Computed values

LaCd3Al2 [P6/mmm] was studied in PET-OMat-S (machine-learned potential), where its formation energy per atom equals -0.2 eV/atom. Within RPA@r2SCAN, Al2ZrN2 [R-3m] is found to have a formation energy per atom of -1.1 eV/atom. BiSr3Br3 [Pm-3m] was studied in r2SCAN, where its formation energy per atom equals -2.0 eV/atom. K2NaCl3 [I4/mmm] was studied in PBEsol, where its formation energy per atom equals -1.9 eV/atom. Within SevenNet-l3i5 (machine-learned potential), PtBa2O4 [Cmmm] is found to have a formation energy per atom of -1.7 eV/atom. Within PET-MAD-S 1.6 (machine-learned potential), Ti4Al3 [P6/mmm] is found to have a formation energy per atom of -0.4 eV/atom. NiBa2TeO6 [Fm-3m] was studied in PBEsol (remark: not the ground state), where its formation energy per atom equals -1.9 eV/atom. Within PBEsol, TiPd2O6 [P-31m] is found to have a formation energy per atom of -1.3 eV/atom.